Simulation summary

CsAgZrSe3 [Cmcm] / r²SCAN+rVV10 / frequency of the lowest-lying optic mode at the zone centre -72 cm^-1 / top of the phonon spectrum at Γ with the LO–TO correction applied 235 cm^-1
Rb₂KTlCl₄ [R3m, No. 160] / r²SCAN+rVV10 / frequency of the lowest-lying optic mode at the zone centre 46 cm^-1 / top of the phonon spectrum at Γ with the LO–TO correction applied 190 cm^-1 / mean polar phonon frequency 71 cm^-1
Tl₃HgBr₅ [P4/mmm, No. 123] / r²SCAN+rVV10 / frequency of the lowest-lying optic mode at the zone centre 11 cm^-1 / top of the phonon spectrum at Γ with the LO–TO correction applied 205 cm^-1 / mean polar phonon frequency 22 cm^-1
SiO(SO₄) [C2/c, No. 15] / r²SCAN+rVV10 / frequency of the lowest-lying optic mode at the zone centre 67 cm^-1 / maximum zone-center phonon frequency without the nonanalytic correction 1230 cm^-1
NaTl₂ScF₆ [Fm3̄m, No. 225] / r²SCAN+rVV10 / frequency of the lowest-lying optic mode at the zone centre 45 cm^-1 / top of the phonon spectrum at Γ with the LO–TO correction applied 540 cm^-1
NaLi3I4 [P3m1] / r²SCAN+rVV10 / frequency of the lowest-lying optic mode at the zone centre 19 cm^-1 / top of the phonon spectrum at Γ with the LO–TO correction applied 358 cm^-1
Rb₂PbF₄ [I4/mmm, No. 139] / r²SCAN+rVV10 / frequency of the lowest-lying optic mode at the zone centre -83 cm^-1 / top of the phonon spectrum at Γ with the LO–TO correction applied 368 cm^-1
KSbF₆ (potassium hexafluoroantimonate) [R3̄, No. 148] / r²SCAN+rVV10 / frequency of the lowest-lying optic mode at the zone centre 102 cm^-1 / top of the phonon spectrum at Γ with the LO–TO correction applied 688 cm^-1
Pd3P2Se6S2 [P-3m1] / r²SCAN+rVV10 / frequency of the lowest-lying optic mode at the zone centre 61 cm^-1 / top of the phonon spectrum at Γ with the LO–TO correction applied 729 cm^-1 / smallest principal static dielectric constant 7.74
KSbP₂Se₆ [P2₁, No. 4] / r²SCAN+rVV10 / frequency of the lowest-lying optic mode at the zone centre 41 cm^-1 / top of the phonon spectrum at Γ with the LO–TO correction applied 529 cm^-1 / mean polar phonon frequency 83 cm^-1
ZnCl2 [P3121] / r²SCAN+rVV10 / frequency of the lowest-lying optic mode at the zone centre 52 cm^-1 / top of the phonon spectrum at Γ with the LO–TO correction applied 340 cm^-1 / mean polar phonon frequency 116 cm^-1
ordered SbSeI₀.₅Cl₀.₅ [Pmn2₁, No. 31] / r²SCAN+rVV10 / frequency of the lowest-lying optic mode at the zone centre -21 cm^-1 / top of the phonon spectrum at Γ with the LO–TO correction applied 227 cm^-1
LaLuN₂ [R3̄m, No. 166] / r²SCAN+rVV10 / frequency of the lowest-lying optic mode at the zone centre 14 cm^-1 / top of the phonon spectrum at Γ with the LO–TO correction applied 540 cm^-1 / mean polar phonon frequency 14 cm^-1
Sr₂ScSbO₆ [Fm3̄m, No. 225] / r²SCAN+rVV10 / frequency of the lowest-lying optic mode at the zone centre -140 cm^-1 / top of the phonon spectrum at Γ with the LO–TO correction applied 834 cm^-1
PbBr₂Cl₂ [C2/m, No. 12] / r²SCAN+rVV10 / frequency of the lowest-lying optic mode at the zone centre 23 cm^-1 / top of the phonon spectrum at Γ with the LO–TO correction applied 269 cm^-1
Sb₂S₃ (antimony trisulfide) [P2₁/m, No. 11] / r²SCAN+rVV10 / frequency of the lowest-lying optic mode at the zone centre 47 cm^-1 / top of the phonon spectrum at Γ with the LO–TO correction applied 349 cm^-1 / mean polar phonon frequency 55 cm^-1